Computed values

| formula | symmetry | method | result |
|---|---|---|---|
| AlFeO6Sr2 | Fm-3m | r2SCAN | avg. spin mag. moment per Fe (own + induced) 2.96 Bohr magnetons |
| Ca13Zn2 | P-1 | r2SCAN | spontaneous magnetization 0.001 T; degree of spin polarisation at the Fermi energy 3 % |
| CaAu2F8 | P4/mcc | r2SCAN | pressure coefficient of the band gap dE_g/dP -73.7 meV/GPa; calculated volumetric deformation potential of the energy gap 1.47 eV; calculated direct-gap volume deformation potential aV 1.47 eV; hydrostatic bulk modulus 19.9 GPa |
| CsF2PuS | Cmcm | r2SCAN | distance between the nearest plutonium and fluorine atoms 2.21 Å; distance between the nearest plutonium and sulfur atoms 2.86 Å; distance between the nearest cesium and fluorine atoms 2.96 Å |
| Co8La3Mg | R3m | r2SCAN | ρλ product along the least favorable axis 55.6 ×10⁻¹⁶ Ω m²; transport spin polarization 15 % |
| Bi4Ir | I41/a | r2SCAN+rVV10 | N(EF) including spin-orbit coupling 0.41 per eV per atom |
| K4La3NpS8 | R-3m | r2SCAN+rVV10 shifted to the HSE06 gap | RI at 589 nm (polarization ⊥ c) 2.50; refractive index for 589 nm light polarised parallel to the c-axis 2.12 |
| Br8PbSn3 | R-3m | r2SCAN+rVV10 | calculated band gap Eg 2.23 eV |
| Cu2SrZn2 | C2/c | r2SCAN | ε1 at 633 nm -14; imaginary part of the dielectric function at 633 nm 12 |
| KNaVO3 | C2/c | HSE06 | calculated band gap Eg 3.23 eV |
| Ag2BaGa6 | Immm | r2SCAN | absorption cross section per particle volume (C_abs/V) for a small sphere immersed in water, 400 to 700 nm 11 μm²/μm³; absorption cross section per particle volume (C_abs/V) for a small sphere immersed in water, 700 to 1350 nm 4.7 μm²/μm³ |
| Cd3Y | Fm-3m | r2SCAN | Y 4d electron count per atom (filled states) 3.0; band center ε_4d − EF of occupied Y states -2.12 eV; Cd 4d electron count per atom (filled states) 9.9; band center ε_4d − EF of occupied Cd states -9.45 eV |
| Ba2Mg17 | R-3m | r2SCAN | mean Ba Bader volume 32.3 Å^3; mean Mg Bader volume 26.0 Å^3 |
| La4Rh2Ru | C2/m | r2SCAN | ωp 2.61 eV; rms electron group velocity at EF 3.71 ×10⁵ m/s; ρλ 29.1 ×10⁻¹⁶ Ω m²; min. plasma freq. 2.15 eV; plasma frequency along the direction where it is highest 3.13 eV; ρλ product along the best axis 20.7 ×10⁻¹⁶ Ω m² |
| Au5CuSc6 | Cmmm | r2SCAN | intensity reflection coefficient at 450 nm 28 %; intensity reflection coefficient at 550 nm 30 %; intensity reflection coefficient at 633 nm 50 %; intensity reflection coefficient at 650 nm 52 % |
| La3Rb4S8Sb | R-3m | r2SCAN+rVV10 | cell volume per atom 29.6 Å^3/atom |